Calculations on ordered Ge$_{1.5}$Si$_{3.5}$C (space group Cm) with PBEsol+D3(BJ) yield a N(E) within ~0.4 eV of E$_F$ of 0.080 states/eV per atom. Calculations on a Si-on-Al substitution in ordered MgAl$_{0.5}$In$_{0.5}$ (space group P2/m) (1 out of 8) with DFT (PBE) yield a N(E) within ~0.4 eV of E$_F$ of 0.383 states/eV per atom. With DFT (PBEsol), we obtain for Rb$_2$SbBr$_6$ (rubidium hexabromoantimonate(IV)) (space group Fm-3m) (remark: doubtful) a N(E) within ~0.4 eV of E$_F$ of 0.234 states/eV per atom. Calculations on a neutral missing W atom in Mo1 S8 Ta1 W2 (space group P-6m2) (36-site supercell) with PBE+D3(BJ) yield a N(E) within ~0.4 eV of E$_F$ of 0.380 states/eV per atom.